crystal & symmetry & system & theory & transition level above valence band (+1/0) [eV] & transition level below conduction band (+1/0) [eV] & transition level above valence band (0/-1) [eV] & transition level below conduction band (0/-1) [eV] \\
\hline
SrB₂O₄ & Pbcn & N_O, Wyckoff 8d, x = 0.21, y = 0.35, z = 0.15 & r2SCAN with HSE06 band edges & 0.74 & 6.09 & 3.00 & 3.83 \\